Computed values

Crystal & Symmetry & System & Functional & Remark & Formation energy [eV per atom] \\
\hline
TaNi & Pmma & - & r²SCAN & - & -0.1 \\
Mg₂RuAg & P4/mmm & - & RPA@r2SCAN & - & -0.1 \\
CaSn₂S₃ & P3̄m1 & - & r²SCAN & - & -1.1 \\
BaAg2Al & Cmcm & - & GGA-PBEsol & - & -0.2 \\
IrPtAl₂ & P3̄m1 & 3/3 superlattice & r²SCAN & - & -1.0 \\
RbCsKCu₃P₂ & R3m & 1/1 superlattice & PET-OMat-S+D3(BJ) (machine-learned potential) & - & -0.2 \\
Ta₄WRu₃ & P4/mmm & - & r2SCAN+SOC & - & -0.3 \\
V₆MoFe & Pm3̄ & - & LAK & doubtful: it includes the strain energy of another functional's geometry & 0.1 \\
TlSb2 & P6/mmm & - & PET-MAD-S 1.6 (machine-learned potential) & - & 0.1 \\
Nb4FeCu & P4/mbm & 2 + 2 superlattice & SevenNet-l3i5 (machine-learned potential) & - & 0.0 \\
TaNb2SiGe & Cmmm & 2 + 2 superlattice & PET-MAD-S 1.6 (machine-learned potential) & - & -0.6 \\
Pt₁₀CdIn & Cmmm & 2/2 superlattice & SevenNet-0 (machine-learned potential) & - & -0.1 \\